At the DFT-PBEsol level, the rhodium titanium nitride RhTi4N3 (P6_3/mmc) shows a formation energy of -1.59 eV per atom. According to r2SCAN+U+rVV10, the lead titanium oxide PbTiO2 (P2/m) has a largest atomic moment of 0.09 μB, a magnetisation of 0.00 T, a size of the spin polarisation at Fermi level of 19 % and a lead of parallel spins over the best other order of 6 meV per magnetic atom.